hybrid DFT (HSE06) gives SrZn(SeO<sub>3</sub>)<sub>2</sub> (P2<sub>1</sub>/c) a high-frequency relative permittivity of 2.93, a n of 1.71, a birefringence of 0.024, an electronic zero-frequency reflectivity R(0) of 0.069 and an electronic polarisability of 14.7 Å³ per formula unit. hybrid DFT (HSE06) predicts that C2H10F10N2Np2 (C2/c) has a high-frequency relative permittivity of 2.56, a n of 1.60, a birefringence of 0.039, an electronic zero-frequency reflectivity R(0) of 0.053 and an electronic polarisability of 19.7 Å³ per formula unit. hybrid DFT (HSE06) predicts that Li<sub>3</sub>GaSiO<sub>5</sub> (Pna2<sub>1</sub>) has a high-frequency relative permittivity of 2.69, a n of 1.64, a birefringence of 0.027, an electronic zero-frequency reflectivity R(0) of 0.059 and an electronic polarisability of 8.72 Å³ per formula unit. hybrid DFT (HSE06) predicts that BaCuO2 (Cmcm) has a high-frequency relative permittivity of 4.34, a n of 2.08, a birefringence of 0.464, an electronic zero-frequency reflectivity R(0) of 0.124 and an electronic polarisability of 8.29 Å³ per formula unit. DFT (r2SCAN) predicts that Cs<sub>3</sub>Y<sub>2</sub>(NH<sub>2</sub>)<sub>9</sub> (R-3c) (remark: has imaginary modes) has a high-frequency relative permittivity of 2.97, a n of 1.72, a birefringence of 0.001, an electronic zero-frequency reflectivity R(0) of 0.071, an electronic polarisability of 36.9 Å³ per formula unit and a highest LO frequency of the IR-active modes of 3553 cm^-1. hybrid DFT (HSE06) gives Na<sub>2</sub>CrCl<sub>4</sub> (P2<sub>1</sub>/c) a high-frequency relative permittivity of 2.76, a n of 1.66, a birefringence of 0.053, an electronic zero-frequency reflectivity R(0) of 0.062 and an electronic polarisability of 13.9 Å³ per formula unit. hybrid DFT (HSE06) gives Eu<sub>3</sub>(BO<sub>3</sub>)<sub>2</sub> (C2/c) a high-frequency relative permittivity of 3.43, a n of 1.85, a birefringence of 0.122, an electronic zero-frequency reflectivity R(0) of 0.089 and an electronic polarisability of 15.8 Å³ per formula unit. DFT (r2SCAN) predicts that high-temperature hexagonal BaAl<sub>2</sub>O<sub>4</sub> has a high-frequency relative permittivity of 2.86, an ionic dielectric constant of 9.76, a n of 1.69, a birefringence of 0.010, an electronic zero-frequency reflectivity R(0) of 0.066 and an electronic polarisability of 9.52 Å³ per formula unit. Experiment gives BaAl2O4 (P63) a refractive index of 1.683 (at 589 nm).